First-principles data

zinc-blende AlAs [F-43m], Ta on Al's site, charge +2 by PBEsol (remark: from a small supercell, whose images affect the defect strongly) -> Ta–As distance to the 4 nearest As neighbors 2.47 angstrom, Ta–As stretching force constant for the 4 nearest As neighbors 10.1 eV/Å²